clean C54-TiSi2(001), surface Ti atom (bonded to 6 Si, and to O of the adsorbate; level with the adsorbate-free surface's top heavy atom) beside reacted N2O (split into N2 (on Ti) and O (on Si and Ti)), at a coverage of 0.64/nm² / r2SCAN+rVV10 (remark: the thin slab distorts; the surface is metastable, as it has a lower form; other products may be lower) / shortest bond length Ti-Si 2.55 Å / longest bond length Ti-Si 2.95 Å / bond length Ti-O (to the adsorbate) 1.88 Å
overall reaction Mo(CO)6(g) + 2 SiH3CH3(g) = MoSi2(s) + 6 CO(g) + 2 H2(g) + 2 CH4(g) / r2SCAN+rVV10//rev-vdW-DF2 (remark: this method missed its lab check, putting depositions too far uphill) / electronic reaction energy 2.90 eV / reaction free energy with each gas at 1 bar (200 °C) -1.65 eV / reaction free energy with each gas at 1 bar (300 °C) -2.54 eV / reaction free energy with each gas at 1 bar (400 °C) -3.41 eV
single Co atom adsorbed at the B step edge (triangular microfacet) of Cu(111) / DFT (PBEsol) (remark: the same calculation in r2SCAN+rVV10 missed its lab check on metal adatoms) / adsorption energy at the step's foot, from the free atom (negative if bound) -4.181 eV
gaseous MoCl3⁺, triplet, cation of: molybdenum trichloride / ωB97X-D3(BJ) / harmonic wavenumber (mode 1 of 6 in ascending order) 24 cm-1 / harmonic wavenumber (mode 2 of 6 in ascending order) 44 cm-1 / harmonic wavenumber (mode 3 of 6 in ascending order) 114 cm-1 / harmonic wavenumber (mode 4 of 6 in ascending order) 458 cm-1 / harmonic wavenumber (mode 5 of 6 in ascending order) 497 cm-1 / harmonic wavenumber (mode 6 of 6 in ascending order) 520 cm-1
monoclinic HfO2 (P21/c), Br on O's site, on the O site with 3 Hf neighbours at a mean 2.08 Å, net spin 0 μB at charge +1 and 1 μB at charge 0 / DD-r2SCAN (remark: the host also self-traps holes; such values missed their lab check) / emission width at 0 K (hole capture at charge 0) 0.53 eV
a-SiO2 with a surface OH coverage of 4.1 per nm², WF6 adsorbed on a full inhibitor layer of acetic acid (bound by AcOH + OH* → C2H3O2* + H2O; 3.4 per nm²), less one molecule per cell,, in-plane cell area 1.45 nm² / transition-state theory on optB88-vdW//r2SCAN+rVV10 (remark: not checked against measurements; one patch of a glass that a learned potential made; the slab has a lower form; with estimated vibrations) / log10 of the rate constant of molecular desorption in s⁻¹ (250 °C) 11.8 / log10 of the rate constant of molecular desorption in s⁻¹ (400 °C) 12.6 / log10 of the rate constant of molecular desorption in s⁻¹ (550 °C) 13.1
Al(CH3) adsorbed on Ru(10-15) / r2SCAN+rVV10//rev-vdW-DF2 (remark: the same calculation in rev-vdW-DF2 missed its lab check) / formation energy (against Al(s), CH4(g) and H2(g)) -1.80 eV
Ca-Ti co-doped wurtzite Al0.67Sc0.33N with 4.17% Ca and 4.17% Ti on the cation sites, zero external stress, random alloy modelled by one Al28Sc16Ti2Ca2N48 SQS, no domain walls / HSE06 hybrid DFT (remark: the same calculation in r2SCAN+rVV10 missed its lab check) / piezoelectric constant d33 26.6 pm/V / piezoelectric constant d31 -9.5 pm/V / piezoelectric constant d15 -2.4 pm/V / piezoelectric constant d33,f of a clamped film (along c) 13.44 pm/V